Simulation summary

TaCoAl (Cmmm) / PBEsol / density of states within about 0.2 eV of the Fermi level 0.783 states/eV per atom
MnSn (P213), fixed MnGe cell / PBEsol (remark: doubtful) / density of states within about 0.2 eV of the Fermi level 0.844 states/eV per atom
ZnB4Sn (Pmmm), under 8 GPa pressure / PBEsol / density of states within about 0.2 eV of the Fermi level 0.177 states/eV per atom
Cu7Al (R-3m), under biaxial strain of -2.4% in the (11-20) plane / r²SCAN+rVV10 / density of states within about 0.2 eV of the Fermi level 0.279 states/eV per atom
Si4C3Ge (Amm2) / r²SCAN / density of states within about 0.2 eV of the Fermi level 0.092 states/eV per atom
WTiC2 (Pmm2) / PBEsol / density of states within about 0.2 eV of the Fermi level 0.839 states/eV per atom / mean Fermi velocity 2.657 10⁵ m/s
CoCuSi2 (Pmn21), fixed CoAuSi2 cell / PBE / density of states within about 0.2 eV of the Fermi level 0.480 states/eV per atom
CaHgSn2 (P4/mmm) / LAK / density of states within about 0.2 eV of the Fermi level 0.489 states/eV per atom
Pt3PdSi4 (Pm), under biaxial strain of -0.8% in the (001) plane / PBE / density of states within about 0.2 eV of the Fermi level 0.246 states/eV per atom / energy relative to the unstrained cell 1.531 meV/atom / mean in-plane stress, positive in tension -2.025 GPa
CuNi (P4/nmm) / r²SCAN / density of states within about 0.2 eV of the Fermi level 0.831 states/eV per atom / mean Fermi velocity 3.215 10⁵ m/s / spin polarisation near the Fermi level -59.78 % / largest spin moment on one atom 0.624 μB
monoclinic TaTe2 (C2/m), under biaxial strain of -1.5% in the (001) plane / rev-vdW-DF2 / density of states within about 0.2 eV of the Fermi level 0.352 states/eV per atom / energy relative to the unstrained cell 4.219 meV/atom / mean in-plane stress, positive in tension -1.788 GPa
δ-TiH2 (Fm-3m), under 9 GPa pressure / PBE / density of states within about 0.2 eV of the Fermi level 0.551 states/eV per atom / mean Fermi velocity 1.971 10⁵ m/s
L10 PtZn, under biaxial strain of +1% in the (001) plane / WC / density of states within about 0.2 eV of the Fermi level 0.210 states/eV per atom / mean Fermi velocity 11.19 10⁵ m/s
Pt3SSe5 (P3m1) / r²SCAN+rVV10 / density of states within about 0.2 eV of the Fermi level 0.171 states/eV per atom
ordered InP0.5Sb0.5 (P4/mmm), fixed In2AsSb cell / PBE / density of states within about 0.2 eV of the Fermi level 0.603 states/eV per atom / mean Fermi velocity 7.220 10⁵ m/s
K2TaBiO6 (P4/mmm), under 4 GPa pressure / PBE (remark: doubtful) / density of states within about 0.2 eV of the Fermi level 0.090 states/eV per atom
Pb2CGe (P-6m2) / LDA (remark: doubtful: the k-mesh, or the interpolation on it, may be too coarse) / density of states within about 0.2 eV of the Fermi level 0.840 states/eV per atom / mean Fermi velocity 4.767 10⁵ m/s
rock-salt LaS (Fm-3m), at 2 GPa / PBEsol+SOC / density of states within about 0.2 eV of the Fermi level 0.572 states/eV per atom / mean Fermi velocity 6.921 10⁵ m/s
ordered Ge0.25Si0.75 (R-3m) / PBEsol+SOC / density of states within about 0.2 eV of the Fermi level 0.451 states/eV per atom / mean Fermi velocity 8.315 10⁵ m/s
Au4SrP2 (R-3m) / PBE / density of states within about 0.2 eV of the Fermi level 0.215 states/eV per atom
SbAlP2 (R3m) / PBE+SOC (remark: doubtful) / density of states within about 0.2 eV of the Fermi level 0.088 states/eV per atom
MnFePtNi (Pmmm) / PBEsol (remark: not the ground state) / density of states within about 0.2 eV of the Fermi level 1.152 states/eV per atom / mean Fermi velocity 2.895 10⁵ m/s / spin polarisation near the Fermi level 27.19 % / largest spin moment on one atom 2.630 μB
RuCoH3 (Cmcm) / rSCAN / density of states within about 0.2 eV of the Fermi level 0.514 states/eV per atom / spin polarisation near the Fermi level -65.05 % / largest spin moment on one atom 1.580 μB
NbWS2Se2, sheet, under an in-plane biaxial strain of +1.5% / GFN1-xTB (tight binding) / density of states within about 0.2 eV of the Fermi level 0.799 states/eV per atom / energy relative to the unstrained cell 4.309 meV/atom / mean in-plane stress, positive in tension 1.314 N/m